Simulation summary

Task: estimate the r2SCAN+rVV10 result for wurtzite ZnO with S on 4.17% of the anion sites (stress-free, Zn48O46S2 cell).
Answer: theoretical density 5.700 g/cm^3, effective polar phonon wavenumber perpendicular to c 397 cm⁻¹ and effective polar phonon frequency (∥ c) 377 cm⁻¹

Q: What does r2SCAN+rVV10 give for tetragonal (P42/nmc) Hf0.5Zr0.5O2 with Ge on 6.25% of the cation sites (clamped to the polar phase's (111) plane at 0% biaxial strain, in its own lowest orientation, one quasi-random Hf15Zr15Ge2O64 cell)?
A: The theoretical density is 8.138 g/cm^3 and the effective frequency of the polar lattice vibrations is 194 cm⁻¹.

Q: What does r2SCAN+rVV10 give for monoclinic (P21/c) ZrO2 with Al on 3.12% of the cation sites, Sc on 3.12% of the cation sites and compensating vacancies on 1.56% of the O sites (stress-free, one quasi-random Zr30AlScO63 cell)?
A: The theoretical density is 5.693 g/cm^3 and the effective frequency of the polar lattice vibrations is 348 cm⁻¹.

Task: estimate the DFT-r2SCAN result for amorphous TaN (remark: not checked against measurements; a learned potential made the glass).
Answer: density 13.41 g/cm³ and rough bulk modulus 250 GPa

Q: What does r2SCAN+rVV10 give for nickel-doped ZrO₂, monoclinic P21/c polymorph, 9.38% cation-site substitution, 4.69% of O sites vacant as compensation (cell and ions relaxed to zero stress, single Zr₂₉Ni₃O₆₁ SQS cell)?
A: The theoretical density is 5.660 g/cm^3 and the effective frequency of the polar lattice vibrations is 349 cm⁻¹.

Task: estimate the r2SCAN+rVV10 result for monoclinic (P21/c) HfO2 with Si on 6.25% of the cation sites (clamped to the polar phase's (001) plane at +3% biaxial strain, in its own lowest orientation, one quasi-random Hf30Si2O64 cell).
Answer: theoretical density 9.603 g/cm^3 and effective frequency of the polar lattice vibrations 339 cm⁻¹

Task: estimate the rev-vdW-DF2 result for solid La(C8H17N2)3 (C8H17N2 has SMILES CC[N-]C(C)=NC(C)(C)C) (molecular crystal, sp. gr. P21/c, Z(primitive) = 4, assumed isotypic with the Gd analogue).
Answer: crystal density 1.316 g/cm^3 and cell edge length parallel to the unique axis 19.539 Å

Task: estimate the r2SCAN+rVV10 result for wurtzite Al0.75Sc0.25N with Be on 8.33% of the cation sites and O on 8.33% of the anion sites (stress-free, one quasi-random Al32Sc12Be4N44O4 cell).
Answer: theoretical density 3.306 g/cm^3, effective polar phonon wavenumber perpendicular to c 618 cm⁻¹ and effective polar phonon frequency (∥ c) 512 cm⁻¹